r2SCAN run on Y3SbO7 [Cmcm, No. 63] finished: rigidity modulus = 96 GPa, modulus of elasticity = 242 GPa
r²SCAN, harmonic run on Mg26HgSe27 [Fm-3m] finished: lowest Γ-point optical phonon frequency (r2SCAN, negative if imaginary) = 52 cm⁻¹, ω_max(Γ) (r2SCAN, no LO-TO splitting) = 331 cm⁻¹, frequency of the most unstable phonon mode from r2SCAN (negative, or 0 if all modes are stable) = 0 cm⁻¹, maximum phonon wavenumber at the r2SCAN level = 334 cm⁻¹, phonon DOS centroid (r2SCAN) = 162 cm⁻¹, high-to-low edge ratio of the lowest-lying vibrational band gap at the r2SCAN level (1 if no gap opens) = 1
r2SCAN run on AcIr2Ga4 [Pnma, No. 62], (001) surface finished: surface energy per unit area = 1.25 J m-2
r2SCAN run on V2Rh5Ge [Pbam, No. 55] finished: theoretical density = 10.49 g/cm^3, energy above the convex hull of competing phases = -6 meV atom⁻¹, cohesive energy of the solid = 5.52 eV atom⁻¹, DOS at the Fermi level = 0.85 per eV per atom